Simulation summary

the vapor-phase ligand metathesis of TiCl4 with SiH2I2 giving TiCl3I and SiH2ClI was studied in CCSD(T)//ωB97X-D3(BJ) (remark: not checked against measurements; its basis overbinds saddles with such heavy atoms, so the barrier is probably too low), where its enthalpy barrier at 298 K with respect to the free reactants on the singlet potential energy surface equals 98.2 kJ mol⁻¹.
Within r2SCAN-D4//ωB97M-V, the gas-phase reaction Zr(iPr)4 → ZrH(iPr)3 + propene (remark: not checked against measurements; the saddle lies below the separated products) is found to have an enthalpy of activation at 298 K (one step) of 96.9 kJ mol⁻¹.